Within RPBE//rev-vdW-DF2, the reaction Ru(C6H6)(chd)(g) + 3/2 HCHO(g) → Ru(s) + C6H6(g) + 3 C2H2(g) + 3/2 CO(g) + 5/2 H2(g) (chd: 1,3-cyclohexadiene) (remark: this method missed its lab check, putting depositions too far uphill) is found to have a ZPE-uncorrected reaction energy (electronic energies only) of 5.80 eV, a reaction free energy ΔG(T = 200 °C, pi = 1 bar for each gas) of 1.10 eV, a reaction free energy ΔG(T = 300 °C, pi = 1 bar for each gas) of 0.28 eV and a reaction free energy ΔG(T = 400 °C, pi = 1 bar for each gas) of -0.55 eV.

the reaction Pt(CH3)2(cod)(g) + 10 N2H4(g) → Pt(s) + 10 HCN(g) + 9 H2(g) + 10 NH3(g) (cod: 1,5-cyclooctadiene) was studied in optB88-vdW//rev-vdW-DF2 (remark: this method missed its lab check, putting depositions too far uphill), where its ZPE-uncorrected reaction energy (electronic energies only) equals 2.27 eV, its reaction free energy ΔG(T = 200 °C, pi = 1 bar for each gas) equals -13.20 eV, its reaction free energy ΔG(T = 300 °C, pi = 1 bar for each gas) equals -15.79 eV and its reaction free energy ΔG(T = 400 °C, pi = 1 bar for each gas) equals -18.42 eV.

Within r²SCAN+rVV10//rev-vdW-DF2, the reaction Co(iPr-amd)2(g) + Si2Cl6(g) → CoSi2(s) + 6 C2H4(g) + 4 HCN(g) + 6 HCl(g) (iPr-amd: N,N'-diisopropylacetamidinate) (remark: this method missed its lab check, putting depositions too far uphill) is found to have a ZPE-uncorrected reaction energy (electronic energies only) of 16.76 eV, a reaction free energy ΔG(T = 200 °C, pi = 1 bar for each gas) of 4.93 eV, a reaction free energy ΔG(T = 300 °C, pi = 1 bar for each gas) of 2.78 eV and a reaction free energy ΔG(T = 400 °C, pi = 1 bar for each gas) of 0.65 eV.

the reaction Ir(hfac)(CO)2(g) + 3/2 HCHO(g) → Ir(s) + 2 CF3CHO(g) + 1/2 C2H4(g) + 7/2 CO(g) (hfac: hexafluoroacetylacetonate) was studied in r²SCAN+rVV10//rev-vdW-DF2 (remark: this method missed its lab check, putting depositions too far uphill), where its ZPE-uncorrected reaction energy (electronic energies only) equals 2.96 eV, its reaction free energy ΔG(T = 200 °C, pi = 1 bar for each gas) equals -0.09 eV, its reaction free energy ΔG(T = 300 °C, pi = 1 bar for each gas) equals -0.67 eV and its reaction free energy ΔG(T = 400 °C, pi = 1 bar for each gas) equals -1.25 eV.

the reaction Ni(Me-amd)2(g) + 4 (CH3)2NNH2(g) → Ni(s) + 2 C2H2(g) + 12 HCN(g) + 17 H2(g) (Me-amd: N,N'-dimethylacetamidinate) was studied in optB88-vdW//rev-vdW-DF2 (remark: this method missed its lab check, putting depositions too far uphill), where its ZPE-uncorrected reaction energy (electronic energies only) equals 22.30 eV, its reaction free energy ΔG(T = 200 °C, pi = 1 bar for each gas) equals 0.45 eV, its reaction free energy ΔG(T = 300 °C, pi = 1 bar for each gas) equals -3.15 eV and its reaction free energy ΔG(T = 400 °C, pi = 1 bar for each gas) equals -6.80 eV.

the reaction Ni(tmeda)Cl2(g) + 10/3 SiH2I2(g) → NiSi(s) + tmeda(g) + 5/3 SiI4(g) + 2/3 SiHCl3(g) + 3 H2(g) (tmeda: tetramethylethylenediamine) was studied in RPBE//rev-vdW-DF2 (remark: this method missed its lab check, putting depositions too far uphill), where its ZPE-uncorrected reaction energy (electronic energies only) equals -1.83 eV, its reaction free energy ΔG(T = 200 °C, pi = 1 bar for each gas) equals -2.96 eV, its reaction free energy ΔG(T = 300 °C, pi = 1 bar for each gas) equals -3.16 eV and its reaction free energy ΔG(T = 400 °C, pi = 1 bar for each gas) equals -3.36 eV.

the reaction 1/2 [ScBr3]2(g) + 4 SiH4(g) → ScSi(s) + 3 SiH3Br(g) + 7/2 H2(g) was studied in rev-vdW-DF2 (remark: this method missed its lab check, putting depositions too far uphill), where its ZPE-uncorrected reaction energy (electronic energies only) equals 1.19 eV, its reaction free energy ΔG(T = 200 °C, pi = 1 bar for each gas) equals 0.06 eV, its reaction free energy ΔG(T = 300 °C, pi = 1 bar for each gas) equals -0.16 eV and its reaction free energy ΔG(T = 400 °C, pi = 1 bar for each gas) equals -0.38 eV.

Within rev-vdW-DF2, the reaction Ti(N(CH3)2)4(g) + 6 Al(CH3)2Cl(g) + 5/2 H2(g) → Al3Ti(s) + 3 Al(CH3)Cl2(g) + 4 CH3NCH2(g) + 9 CH4(g) (remark: this method missed its lab check, putting depositions too far uphill) is found to have a ZPE-uncorrected reaction energy (electronic energies only) of -0.46 eV, a reaction free energy ΔG(T = 200 °C, pi = 1 bar for each gas) of -3.59 eV, a reaction free energy ΔG(T = 300 °C, pi = 1 bar for each gas) of -4.26 eV and a reaction free energy ΔG(T = 400 °C, pi = 1 bar for each gas) of -4.90 eV.

the reaction 2 [RuF5]2(g) + 16 SiH3Cl(g) → Ru4Si3(s) + 5 SiF4(g) + 8 SiCl2(g) + 24 H2(g) was studied in r²SCAN+rVV10//rev-vdW-DF2 (remark: this method missed its lab check, putting depositions too far uphill), where its ZPE-uncorrected reaction energy (electronic energies only) equals -30.67 eV.

the reaction Co(EtCp)2(g) + 5 CH3CH2OH(g) → Co(s) + 5 CH3CHO(g) + 7 C2H4(g) was studied in optB88-vdW//rev-vdW-DF2 (remark: this method missed its lab check, putting depositions too far uphill), where its ZPE-uncorrected reaction energy (electronic energies only) equals 5.92 eV, its reaction free energy ΔG(T = 200 °C, pi = 1 bar for each gas) equals 0.22 eV, its reaction free energy ΔG(T = 300 °C, pi = 1 bar for each gas) equals -0.79 eV and its reaction free energy ΔG(T = 400 °C, pi = 1 bar for each gas) equals -1.80 eV.

Within r²SCAN+rVV10//rev-vdW-DF2, the reaction 2 MoH2Cp2(g) + (CH3)3CNH2(g) → Mo2N(s) + 61/14 CpH(g) + 31/14 CH4(g) (remark: this method missed its lab check, putting depositions too far uphill) is found to have a ZPE-uncorrected reaction energy (electronic energies only) of 0.07 eV, a reaction free energy ΔG(T = 200 °C, pi = 1 bar for each gas) of -2.78 eV, a reaction free energy ΔG(T = 300 °C, pi = 1 bar for each gas) of -3.35 eV and a reaction free energy ΔG(T = 400 °C, pi = 1 bar for each gas) of -3.91 eV.

Within r²SCAN+rVV10//rev-vdW-DF2, the reaction 3 MoO2Br2(g) + 4 NH3(g) → Mo(s) + 2 MoOBr3(g) + 2 H2(g) + 2 N2(g) + 4 H2O(g) (remark: this method missed its lab check, putting depositions too far uphill) is found to have a ZPE-uncorrected reaction energy (electronic energies only) of 3.84 eV, a reaction free energy ΔG(T = 200 °C, pi = 1 bar for each gas) of 1.27 eV, a reaction free energy ΔG(T = 300 °C, pi = 1 bar for each gas) of 0.84 eV and a reaction free energy ΔG(T = 400 °C, pi = 1 bar for each gas) of 0.40 eV.